DFT results

| Compound | Space group | Method | Remark | E_f [eV/atom] |
|---|---|---|---|---|
| orthorhombic Ca2Co4B4ON | No. 65 | BEEF-vdW | - | -0.75 |
| Be2SnZn2Te5 | Imm2 | r2SCAN | - | -0.36 |
| tetragonal Nb4CuGa | No. 97 | MACE-MPA-0 (machine-learned potential) | - | -0.10 |
| Ba2Pt2Zn | R-3m | SevenNet-0 (machine-learned potential) | - | -0.77 |
| CaAuZn2Ge | I4mm | r2SCAN | - | -0.51 |
| tetragonal BaMg2Cu2 | No. 139 | PBEsol | - | -0.01 |
| monoclinic YMoN3 | No. 11 | PBEsol | - | -1.00 |
| tetragonal Mg3ZrIr4 | No. 123 | rev-vdW-DF2 | doubtful: it includes the strain energy of another functional's geometry | -0.47 |
| orthorhombic CrIrTe | No. 63 | MS-PBEl | doubtful: it includes the strain energy of another functional's geometry | -0.19 |
| InAlPAs | R3m | r2SCAN+D3(BJ)-ATM | - | -0.49 |
| rhombohedral CdGeIn4O8 | No. 160 | PBEsol | - | -1.43 |
| tetragonal VTl2F4 | No. 139 | PBEsol | - | -2.01 |
| Ti6TeSe3 | Amm2 | rev-vdW-DF2 | doubtful: it includes the strain energy of another functional's geometry | -0.83 |
| Mg2CdHg4Te7 | R3m | PET-OMat-S+D3(BJ) (machine-learned potential) | - | -0.32 |
| W2V3 | Fmmm | HSE06 | - | -0.04 |
| tetragonal Li2TlI3 | No. 115 | LDA | - | -1.30 |
| orthorhombic Co2NiCu3Zn3Al3 | No. 35 | PBEsol | - | -0.27 |
| monoclinic ZrNbSe4 | No. 10 | MS0 | doubtful: it includes the strain energy of another functional's geometry | -1.07 |
| Cd4Se2STe | Pm | PET-OMat-S (machine-learned potential) | - | -0.57 |
| cubic ZrRuFePb | No. 216 | RPA@r2SCAN | - | -0.13 |
| Ba3Hf2ZrO9 | P-3m1 | LDA | doubtful: it includes the strain energy of another functional's geometry | -3.78 |
| orthorhombic Sc2Ni5RhB4 | No. 65 | optB88-vdW | - | -0.51 |
| cubic ScWF6 | No. 225 | HSE06 | - | -2.83 |
| hexagonal Zr4B2SnGe | No. 187 | r2SCAN-L | - | -0.62 |
| monoclinic Al2Sc3N5 | No. 12 | mBEEF | - | -1.71 |
| SrNi2P2 | I4/mmm | PBEsol | - | -0.86 |
| triclinic CuHg2GaSeS3 | No. 1 | r2SCAN | - | -0.46 |
| tetragonal Rb2TeBr6 | No. 87 | r2SCAN+D3(BJ)-ATM | doubtful: it includes the strain energy of another functional's geometry | -1.38 |
| tetragonal Pb2SSe | No. 141 | optB88-vdW | - | -0.70 |
| rhombohedral Nb2RuAl3 | No. 166 | PBEsol | - | -0.44 |
| cubic Ru4NiPd3P4 | No. 215 | r2SCAN+rVV10 | - | -0.51 |
| tetragonal CsRbCd2Bi2 | No. 99 | PBEsol | - | -0.33 |